Computed values

Calculations on the (11-20) surface plane of cobalt platinum nickel silicide (CoPt2NiSi2) in R3m (3.9-Å-thick slab) with PBE yield an electronic density of states near the Fermi level (within about 0.2 eV) of 0.816 states/eV per atom.
With PBE, we obtain for the (11-20) surface plane of RhCo intermetallic in P-6m2 (6.6-Å-thick slab) an electronic density of states near the Fermi level (within about 0.2 eV) of 1.317 states/eV per atom, an electron spin polarization in an energy window around E_F of -41.59 % and a maximum atom-resolved spin moment of 2.069 μ_B.
With PBEsol, we obtain for the (111) surface of Ru in Fm-3m (10.9 Å film) an electronic density of states near the Fermi level (within about 0.2 eV) of 1.233 states/eV per atom.
Calculations on the (001) surface plane of MnFe2Ni3 intermetallic in P2/m (18.2-Å-thick slab) with PBEsol yield an electronic density of states near the Fermi level (within about 0.2 eV) of 0.951 states/eV per atom, an electron spin polarization in an energy window around E_F of -6.53 % and a maximum atom-resolved spin moment of 2.855 μ_B.
Calculations on titanium sulfide (TiS) in P6_3/mmc with PBE yield an electronic density of states near the Fermi level (within about 0.2 eV) of 0.561 states/eV per atom.
With r2SCAN+rVV10, we obtain for lithium molybdenum carbide (LiMoC2) in R-3m an electronic density of states near the Fermi level (within about 0.2 eV) of 0.333 states/eV per atom and a Fermi-surface average of v_F of 4.624 10⁵ m/s.
Calculations on the (010) surface of Ti3WCN in Imm2 (8.6 Å film) with PBE yield an electronic density of states near the Fermi level (within about 0.2 eV) of 0.798 states/eV per atom.
Calculations on the (001) surface plane of Ni2Cu3 intermetallic in C2/m (4.0-Å-thick slab) with r2SCAN (remark: doubtful) yield an electronic density of states near the Fermi level (within about 0.2 eV) of 0.930 states/eV per atom and an electron spin polarization in an energy window around E_F of -65.43 %.
With LDA, we obtain for Mn2FeSn intermetallic in Ama2 an electronic density of states near the Fermi level (within about 0.2 eV) of 0.850 states/eV per atom, an electron spin polarization in an energy window around E_F of 29.01 % and a maximum atom-resolved spin moment of 1.666 μ_B.
Calculations on the (001) surface of rock-salt InN in Fm-3m (11.8 Å film) with rSCAN (remark: doubtful) yield an electronic density of states near the Fermi level (within about 0.2 eV) of 0.042 states/eV per atom.
Calculations on Cu (110) in Fm-3m (3.8-Å-thick slab) with LDA (remark: doubtful) yield an electronic density of states near the Fermi level (within about 0.2 eV) of 0.356 states/eV per atom.
Calculations on a (0001) slab of vanadium silicide (VSi2) (ca. 8 Å thick, outermost vanadium exchanged for niobium) with PBEsol yield an electronic density of states near the Fermi level (within about 0.2 eV) of 0.756 states/eV per atom.